First-principles data

hydroxyl-terminated α-Al2O3(0001) (15.3 μ-OH/nm²), band of the bend of OH bonded to two Al (the lower in wavenumber of 2 such; 5 modes per cell), 1.4 nm² supercell; r2SCAN+rVV10 (remark: such values missed their lab check in r2SCAN+rVV10); harmonic wave number of the lowest-energy mode in the band 726 cm^-1; highest harmonic frequency in the band 769 cm^-1
the reaction Rh(EtCp)(chd)* → Rh(cyclo[CH2CHCHCHCHCH])(EtCp)* + H* on Rh(111), chd: 1,3-cyclohexadiene; harmonic transition-state theory on r2SCAN+rVV10//rev-vdW-DF2 (remark: the same calculation in rev-vdW-DF2 missed its lab check on barriers; the slab's lower magnetic state isn't used); base-10 logarithm of the forward reaction rate constant in s⁻¹ at 200 °C 5.6; base-10 logarithm of the forward reaction rate constant in s⁻¹ at 300 °C 6.9; base-10 logarithm of the forward reaction rate constant in s⁻¹ at 400 °C 7.8; lg(k_rev/s⁻¹) at 300 °C, site-normalised, unit coverages -16.3; log10 of the reaction probability per incident gas molecule at 300 °C 0.0
clean a-InGaZnO4 slab, In atom (bonded to 3 N, and to 2 O of the surface) of intact adsorbed In(NMe2)3, surface coverage 0.86 nm⁻²; r2SCAN+rVV10 (remark: one small patch, and a learned potential made the glass); shortest In–N bond length 2.24 Å; d_max(In–N) 2.31 Å; d_min(In_ads–O_surf) 2.14 Å; longest In–O bond length to the surface 2.18 Å; vertical distance above the highest heavy atom of the adsorbate-free surface 0.1 Å
gallium(III) nitride, Fe substitutional on Ga complexed with a vacant N site, charge +1, spin 5/2, about Cs symmetry, nucleus: Ga with 3 N at 1.93 to 1.94 Å, 3.21 Å from the atom with the most spin, mean of 2 alike; HSE06 (remark: the isotropic part lacks core polarization); Fermi contact term for ⁶⁹Ga 20.1 MHz; dipolar hyperfine coupling T(⁶⁹Ga) (A∥ = A_iso + 2T) 2.11 MHz
niobium- and nitrogen-doped tetragonal ZrO2 (space group P42/nmc) with Nb on 3.12% of the cation sites and N on 1.56% of the anion sites, fully relaxed Zr31NbO63N supercell, one special quasi-random structure; r2SCAN+rVV10; ECN of Nb 4.4; mean bond length at Nb sites 1.953 Å; ECN of Zr 6.7; mean bond length at Zr sites 2.155 Å; ECN of O 3.3; mean bond length at O sites 2.151 Å
HfO2 (polar orthorhombic Pca2₁) doped with Be on 6.25% of the cation sublattice and charge-balanced by vacancies on 3.12% of O sites, stress-free, one Hf30Be2O62 SQS, homogeneous ferroelectric reversal, oxygen shifting across the cation planes via the Pbcm phase; r2SCAN+rVV10 (remark: this method missed its lab check; real films switch at far lower fields); intrinsic coercive field from the maximum slope of the switching path, forward 22.7 MV/cm; ideal coercive field from the steepest point of the switching energy profile, backward 15.1 MV/cm
O vacancy holding one H in amorphous In-Zn oxide (In:Zn = 1:3), q = 0, H–Zn = 1.65 Å, nearest O at 2.73 Å from H; r2SCAN (remark: a learned potential made the glass); net Bader charge of H -0.44 e
one Ru atom on free-standing monolayer 1H-WSe2 with a vacancy of one W and all its six Se neighbours, where it lands, in a periodic sheet of 74 atoms; r2SCAN+rVV10; absolute HOMO level on the vacuum scale, atom side -5.25 eV; lowest unoccupied molecular orbital (LUMO) energy with respect to the vacuum on the atom's side of the sheet -4.92 eV
polar orthorhombic (Pca21) ZrO2 with Gd on 12.5% of the cation sites, Ti on 6.25% of the cation sites and compensating vacancies on 3.12% of the O sites, stress-free, one quasi-random Zr26Gd4Ti2O62 cell; r2SCAN+rVV10 (remark: the polar phase is strongly distorted); average low-frequency dielectric constant at constant strain 27.0; static dielectric constant along the long a axis at fixed strain 22.6; κ along b (static, fixed strain) 27.8; static k value along the polar c axis at fixed strain 30.7
α-cristobalite SiO2(101) with 4.9 single silanols per nm², reaction O-SiMe2(NMe2)* + MeOH → O-SiMe2(OMe)* + HNMe2 (co-reactant's ligand exchange; following O-H* + SiMe2(NMe2)2 → O-SiMe2(NMe2)* + HNMe2; the grafted Si is bonded to one O of the surface), 1.63 nm² cell; HSE06-D3(BJ)//r2SCAN+rVV10 (remark: not checked against measurements; the by-product is still bonded); reaction energy from separated reactants to adsorbed products, before desorption 0.43 eV
Ni2Al3 in P-3m1, interstitial C; r2SCAN (remark: not checked against measurements); E_f − E_f,min for C sites, Ni-rich limit bounded by zero native defect formation energy 0.00 eV; E_f − E_f,min for C sites, Al-rich limit bounded by zero native defect formation energy 0.65 eV; E_f − E_f,min for C sites at mid-range chemical potentials 0.16 eV
wurtzite MgO with 4 Be for Mg in 16 formula units, lowest arrangement found, stress-free, space group Pmc21; r2SCAN+rVV10 (remark: not checked against measurements; the wurtzite cell's phonons weren't tested); average distance from Mg to its bonded neighbors 2.018 Å; ECoN(Mg) 4.6; average distance from Be to its bonded neighbors 1.655 Å; ECoN(Be) 3.8
a-Ta2O5 with a surface OH coverage of 4.7 per nm², tetrakis(dimethylamido)hafnium adsorbed on a full inhibitor layer of acetic acid (bound by AcOH + OH* → C2H3O2* + H2O; 3.9 per nm²), 10 Pa gas pressure, 1.27 nm² cell; transition-state theory on r2SCAN+rVV10 (remark: not checked against measurements; one patch of a glass that a learned potential made; the slab has a lower form; with estimated vibrations); base-10 logarithm of the equilibrium fractional coverage of the intact adsorbate at 250 °C, without reactions -10.8
the gas-phase dissociative electron attachment e⁻ + SiMe3(iBu) → SiMe2(iBu)⁻ + CH3; PBE0-D3(BJ)//ωB97X-D3(BJ) (remark: not checked against measurements); reaction threshold energy from thermochemistry at 0 K 2.94 eV
gas-phase electron–ReOF collision process yielding the ReO⁺ fragment ion, a neutral F atom and 2 free electrons; PBE0-D3(BJ)//ωB97X-D3(BJ) (remark: not checked against measurements; a ground state's spin is unsure); reaction threshold energy from thermochemistry at 0 K 14.19 eV
Ti5Si3 in P63/mcm, interstitial O, most stable site, O next to 6 Ti, O taken from O2 gas; RPBE on rescaled r2SCAN geometries (remark: not checked against measurements); solution energy without ZPE correction -4.84 eV; heat of solution with the ZPE correction calculated in r2SCAN -4.82 eV